Calculated properties

compound; symmetry; theory; result
tetragonal Rh6NiV; I4/mmm; r²SCAN; "V 3d electron count per atom (filled states) 3.8; centre of gravity of the occupied V 3d states with respect to the Fermi energy -2.58 eV; Ni 3d electron count per atom (filled states) 8.7; centre of gravity of the occupied Ni 3d states with respect to the Fermi energy -2.13 eV; Rh 4d electron count per atom (filled states) 8.2; centre of gravity of the occupied Rh 4d states with respect to the Fermi energy -3.13 eV"
triclinic AuPt6B3; P1; r²SCAN; "Pt 5d electron count per atom (filled states) 8.9; centre of gravity of the occupied Pt 5d states with respect to the Fermi energy -3.88 eV; Au 5d electron count per atom (filled states) 9.7; centre of gravity of the occupied Au 5d states with respect to the Fermi energy -4.17 eV; B 2p electron count per atom (filled states) 2.4; centre of gravity of the occupied B 2p states with respect to the Fermi energy -5.39 eV"
trigonal BiCd2KCsSb; P3m1; r2SCAN+rVV10; "Bi 6s electron count per atom (filled states) 1.9; centre of gravity of the occupied Bi 6s states with respect to the Fermi energy -10.48 eV; Bi 6p electron count per atom (filled states) 4.5; centre of gravity of the occupied Bi 6p states with respect to the Fermi energy -1.61 eV; Sb 5s electron count per atom (filled states) 1.8; centre of gravity of the occupied Sb 5s states with respect to the Fermi energy -8.86 eV"
monoclinic Pd2Ni2Zr2HfP4; Pm; r²SCAN; "Hf 5d electron count per atom (filled states) 3.1; centre of gravity of the occupied Hf 5d states with respect to the Fermi energy -3.61 eV; Zr 4d electron count per atom (filled states) 3.1; centre of gravity of the occupied Zr 4d states with respect to the Fermi energy -3.26 eV; Ni 3d electron count per atom (filled states) 8.9; centre of gravity of the occupied Ni 3d states with respect to the Fermi energy -2.65 eV"
orthorhombic Ga5Ti3; Cmcm; r²SCAN; "Ti 3d electron count per atom (filled states) 3.0; centre of gravity of the occupied Ti 3d states with respect to the Fermi energy -1.69 eV; Ga 4s electron count per atom (filled states) 1.0; centre of gravity of the occupied Ga 4s states with respect to the Fermi energy -6.97 eV; Ga 4p electron count per atom (filled states) 2.3; centre of gravity of the occupied Ga 4p states with respect to the Fermi energy -3.78 eV"
monoclinic MgY5; Cm; r²SCAN; "Y 4d electron count per atom (filled states) 2.1; centre of gravity of the occupied Y 4d states with respect to the Fermi energy -0.97 eV"
monoclinic AuAg2Pd3; P21/m; r²SCAN; "Pd 4d electron count per atom (filled states) 9.4; centre of gravity of the occupied Pd 4d states with respect to the Fermi energy -2.01 eV; Ag 4d electron count per atom (filled states) 9.8; centre of gravity of the occupied Ag 4d states with respect to the Fermi energy -4.24 eV; Au 5d electron count per atom (filled states) 9.7; centre of gravity of the occupied Au 5d states with respect to the Fermi energy -3.99 eV"
orthorhombic SnIn2Mg3; Cmmm; r²SCAN; "Sn 5p electron count per atom (filled states) 3.4; centre of gravity of the occupied Sn 5p states with respect to the Fermi energy -2.98 eV"